{"compound": "4H-SiC", "system": "N interstitial defect, total magnetic moment 1 μB for q = 0 and 0 μB for q = -1, metastable configuration at q = -1", "method": "HSE06", "remark": "such energies were too low in their lab check", "vertical photoionization energy (electron release from charge -1) [eV]": 1.80, "vertical emission energy if radiative (hole capture at charge -1) [eV]": 1.34, "vertical photoionization energy (hole release from charge 0) [eV]": 3.10}
{"compound": "amorphous indium gallium zinc oxide (In:Ga:Zn = 2:3:1 in atomic ratio) with interstitial hydrogen", "system": "174-atom cell, configuration 5", "method": "HISS + transition-state theory with r²SCAN prefactors", "remark": "a learned potential made the glass; the activation energy is too high, to judge by measurements; the highest saddle's energy is only estimated", "log10 of the defect's diffusivity in cm²/s (charge +1, at 100 °C)": -23.7, "log10 of the defect's diffusivity in cm²/s (charge +1, at 200 °C)": -18.9, "log10 of the defect's diffusivity in cm²/s (charge +1, at 300 °C)": -15.8, "log10 of the defect's diffusivity in cm²/s (charge +1, at 400 °C)": -13.6}
{"compound": "OC(O)CFO* dissociation to OC(O)CO* + F* at the (111) surface of copper", "method": "rev-vdW-DF2", "remark": "this method missed its lab check", "activation barrier from the adsorbed reactant [eV]": 1.07}
{"compound": "amorphous In-Ga-Zn oxide (In:Ga:Zn = 1:3:6)", "system": "Zn atom (neighbours O at 1.92, 1.95 and 2.00 Å; nearest metal Zn at 2.93 Å; 1.85 Å from the defect) at an O vacancy (charge +1; the missing O was bonded to 1 Ga and 3 Zn; nearest metals Ga at 1.8 Å, Zn at 1.9 Å, Zn at 2.1 Å, Zn at 2.6 Å and Zn at 3.3 Å)", "method": "LAK on r²SCAN geometries", "remark": "a learned potential made the glass; this form is never the stable one in HSE06", "net s spin on the atom (in its PAW sphere) [electrons]": 0.029, "net p spin on the atom (in its PAW sphere) [electrons]": 0.038, "net d spin on the atom (in its PAW sphere) [electrons]": 0.010}
{"compound": "Al2O3 on In0.5Ga0.5As(110)", "system": "O atom (bonded to 3 Al at 1.75 to 1.80 Å; 5.2 Å into the amorphous Al2O3 from the interface) in a stack", "method": "PBEsol ΔSCF on HSE06 geometries", "remark": "atoms' shifts narrowly missed their lab check; one small model of the interface; the alloy is an ordered stand-in", "core-level O 1s binding-energy shift (relative to the mean line inside the amorphous Al2O3) [eV]": -0.64, "initial-state part of the O 1s shift (relative to the mean line inside the amorphous Al2O3) [eV]": -0.68, "final-state (screening) part of the O 1s shift (relative to the mean line inside the amorphous Al2O3) [eV]": 0.04}
{"compound": "ZrPtGe", "space_group": "Pnma", "system": "r2SCAN cell and atomic positions, with c > a > b", "method": "r2SCAN", "remark": "its Fermi surface is small, so slight doping could change this greatly", "ballistic conductance per area (across the (111) plane) [×10¹⁵ S/m²]": 0.0472}
{"compound": "reaction SiN(CH3)2* → N(CH3)2* + Si* on Si-terminated C49-TiSi2(021) (axes a < c < b)", "method": "RPBE//rev-vdW-DF2", "remark": "not checked against measurements", "reaction energy (each species adsorbed separately) [eV]": 0.30}
{"compound": "amorphous InGaZnO4", "system": "In atom (neighbours O at 2.10, 2.15, 2.18, 2.23, 2.24 and 2.34 Å; nearest metal Ga at 2.98 Å; 4.17 Å from the defect) at interstitial H (charge 0; as H on metal; nearest metals Zn at 1.7 Å, In at 1.9 Å, Ga at 2.8 Å, Zn at 2.8 Å and In at 2.9 Å)", "method": "r2SCAN", "remark": "a learned potential made the glass; the structure isn't a minimum in HSE06; this method's Ga and In couplings were 30 to 70% too small in two measured radicals; the isotropic part lacks core polarization; this form is never the stable one in HSE06", "isotropic ¹¹⁵In hyperfine coupling [MHz]": -37.2, "principal ¹¹⁵In hyperfine value (smallest in size) [MHz]": -36.4, "principal ¹¹⁵In hyperfine value (middle in size) [MHz]": -37.2, "principal ¹¹⁵In hyperfine value (largest in size) [MHz]": -37.9}
{"compound": "solid Hf(C5Me5)(BH4)2Cl", "system": "molecular crystal, space group P21/c, 4 formula units per primitive cell, hypothetical packing copied from the Zr analogue", "method": "rev-vdW-DF2", "remark": "this method missed its lab check on differences between like compounds; this functional's sublimation energies depend on the pseudopotentials", "static sublimation energy (no vibrations) [kJ/mol]": 110.2, "sublimation enthalpy at 298 K (estimated as the static energy minus 2RT) [kJ/mol]": 105.2, "energy to separate the crystal into unrelaxed molecules [kJ/mol]": 112.2, "energy change of a free molecule on relaxing from its shape in the crystal [kJ/mol]": -2.0}
{"compound": "Ruddlesden-Popper Sr4Ti3O10", "system": "(001) film clamped to the lattice of SrVO3, space group Cmce, the ideal Ruddlesden-Popper cell's axes a ≤ b", "method": "PBEsol", "remark": "the same calculation in r2SCAN+rVV10 missed its lab check; r2SCAN+rVV10 missed a lab check of how strain shifts anatase's soft mode", "soft-mode frequency along a [cm-1]": 124, "soft-mode frequency along b [cm-1]": 124, "soft-mode frequency along c [cm-1]": 191, "soft-mode share of the ionic permittivity along a": 0.16, "soft-mode share of the ionic permittivity along b": 0.16, "soft-mode share of the ionic permittivity along c": 0.41}
{"compound": "CH3CCHC on the (111) surface of rhodium", "method": "RPBE//rev-vdW-DF2", "remark": "the same calculation in rev-vdW-DF2 missed its lab check", "formation energy (against CH4(g) and H2(g)) [eV]": 5.02}
{"compound": "H2 adsorbed on Al-terminated RuAl(100) precovered with 14.9 F per nm²", "system": "1.07 nm² cell", "method": "rev-vdW-DF2", "remark": "this method missed its lab check on clean surfaces; the surface itself rearranges", "adsorption energy (negative if bound) [eV]": -0.06, "change in adsorption energy from the clean surface (positive if weaker) [eV]": -0.01}
{"compound": "amorphous SiO2 with 4.1 OH per nm²", "system": "reaction O-H* + MoO2Cl2 → O-MoO2Cl* + HCl at a full inhibitor layer of tris(dimethylamino)(methyl)silane (bound by SiMe(NMe2)3 + H* → SiC5H15N2* + C2H7N; 1.4 per nm²), 1.45 nm² cell, gas at 10 Pa", "method": "transition-state theory on r²SCAN+rVV10", "remark": "not checked against measurements; one patch of a glass that a learned potential made; the slab has a lower form; with estimated vibrations", "log10 of the net rate per site in s⁻¹, ignoring competing reactions (250 °C)": -1.2, "log10 of the net rate per site in s⁻¹, ignoring competing reactions (400 °C)": -1.3, "log10 of the net rate per site in s⁻¹, ignoring competing reactions (550 °C)": -1.3}
{"compound": "adlayer of chlorine atoms on the Ni/Si-terminated NiSi(010) slab (bulk lattice parameters b < a < c)", "system": "A = 1.16 nm²", "method": "rev-vdW-DF2", "remark": "not checked against measurements", "mean formation energy per adsorbate (11.3 per nm², against Cl2(g)) [eV]": -1.57}
{"compound": "Si–N bond cleavage in Si(NH2)3-N(CH3)2 (a cluster model of SiCN) by HF together with H3O⁺ in aqueous solution", "system": "reactants plus 3 explicit H2O, preformed etchant complex conc. 1 M, associative mechanism", "method": "B3LYP-D4/C-PCM", "remark": "this method missed its lab check; probably overstates the barrier, as another protonated group would leave first; ωB97M-V's Si-N barriers are far below those from measured etch rates", "Gibbs energy rise at 25 °C (between the two points that set ωB97M-V's barrier) [kJ/mol]": 31.6}
{"compound": "CH2OH on EtCp-precovered Ru(0001) (1.3 EtCp/nm²)", "system": "A = 1.59 nm²", "method": "r²SCAN+rVV10//rev-vdW-DF2", "remark": "the same calculation in rev-vdW-DF2 missed its lab check on clean surfaces", "formation energy (against CH4(g), H2O(g) and H2(g)) [eV]": 0.80}
{"compound": "gaseous WCl2(NH2)", "system": "name: amidodichlorotungsten", "method": "ωB97M-V//ωB97X-D3(BJ)", "remark": "the doublet is spin-contaminated, so the true gap may differ much", "electronic energy of the doublet relative to the quartet [eV]": 0.39}
{"compound": "amorphous Si3N4 surface bearing 4.3 fluorine atoms and 4.3 NH groups per square nanometer", "system": "etch step (*N)2SiF2 + CF4(g) → (*N)SiF3 + *N(CF3) (CF4 breaking the Si-N back bond; once the site has reacted with 1 HF), Si site with initial bond lengths Si-F 1.58, 1.58 Å and Si-N 1.72, 1.74 Å, breaking the 1.72 Å bond, 1.16 nm² cell", "method": "rev-vdW-DF2//r²SCAN+rVV10", "remark": "not checked against measurements; one patch of a glass that a learned potential made; one site of one small amorphous model; the surface is metastable, as it has a lower form", "adsorption energy before reaction (negative if bound) [eV]": -0.27}
{"compound": "BaCu", "space_group": "P63/mmc", "system": "r2SCAN structure", "method": "HSE06 + Boltzmann transport with a constant mean free path", "remark": "not checked against measurements; without dispersion, so weakly bound layers or chains may lie too far apart", "transverse orbital magnetoresistance Δρ/ρ (averaged over three axes, with field times mean free path at 100 T nm) [%]": 4.6, "transverse orbital magnetoresistance Δρ/ρ (averaged over three axes, with field times mean free path at 1000 T nm) [%]": 88, "longitudinal orbital magnetoresistance Δρ/ρ (averaged over three axes, with field times mean free path at 100 T nm) [%]": 2.2, "longitudinal orbital magnetoresistance Δρ/ρ (averaged over three axes, with field times mean free path at 1000 T nm) [%]": 26}
{"compound": "amorphous oxide with a metal composition of In:Ga:Zn = 3:1:2", "system": "O atom (bonded to 2 In and 1 Ga; to 2 In, 1 Ga and 1 Zn without the defect; 2.55 Å from the defect) at an O vacancy holding two H (charge 0; as two H on metals; the missing O was bonded to 2 In, 1 Ga and 1 Zn; nearest metals In at 2.1 Å, In at 2.1 Å, Ga at 2.3 Å, Zn at 2.8 Å and Ga at 3.3 Å)", "method": "LAK on r²SCAN geometries", "remark": "such values missed their lab check; a learned potential made the glass; includes a lasting rearrangement of the glass", "quadrupole coupling C_Q of ¹⁷O [MHz]": -2.59}
{"compound": "AlN", "space_group": "P63mc", "system": "ordered B-for-Al substitution (1 per 6 Al sites), wurtzite-type, uncharged Al5BN6 cell in space group P31m, [0001] tensile loading with all other stresses relaxed to zero", "method": "r2SCAN", "transverse strain (perpendicular to the load and to [2-1-10], at 8.8% tensile strain) [%]": -1.2}
{"compound": "amorphous oxide with a metal composition of In:Ga:Zn = 3:1:1", "system": "O atom (of a hydroxyl; neighbours In at 2.12 Å (which has 5 O), In at 2.31 Å (6 O); H at 0.979 Å; 0.98 Å from the defect) at interstitial H (charge +1; as a hydroxyl; nearest metals In at 2.5 Å, Ga at 2.6 Å, In at 2.7 Å, In at 2.7 Å and In at 2.8 Å)", "method": "LAK on r²SCAN geometries", "remark": "such values missed their lab check; a learned potential made the glass", "quadrupole coupling C_Q of ¹⁷O [MHz]": -5.56, "field-gradient asymmetry η": 0.44}
{"compound": "otherwise clean Si0.5Ge0.5(001)-2×1, strained to the lattice of Si (−2.0%)", "system": "reaction SiH3* → SiH2* + H* (decomposition of an adsorbed fragment; the group's H moves to a surface Si atom that is three or more bonds from its site, and its Si atom bonds to a surface Ge atom that is two bonds from its site) at the two atoms of one dimer (Si-SiH3 and Si-H), 2.36 nm² cell", "method": "HSE06-D3(BJ)//r²SCAN+rVV10", "remark": "r2SCAN+rVV10 missed its lab check on barriers; a spin crossing wasn't calculated; a state with two lone dangling bonds may have a lower, spin-polarized form; a structure isn't fully relaxed; one random arrangement of the alloy; the reference surface relaxed to a lower form", "activation barrier [eV]": 1.12, "reverse barrier [eV]": 1.26}
{"compound": "all-amorphous HfO2-on-Al2O3 stack", "system": "Hf atom (bonded to 5 O at 1.95 to 2.26 Å; 2.1 Å from the defect's centre; 0.4 Å into the amorphous HfO2 from the interface) at an O vacancy (charge 0; 0.3 Å into the amorphous Al2O3 from the interface) in a stack", "method": "HSE06", "remark": "one small model of the interface", "intrinsic-atomic-orbital (IAO) charge of Hf (ground state) [e]": 1.40}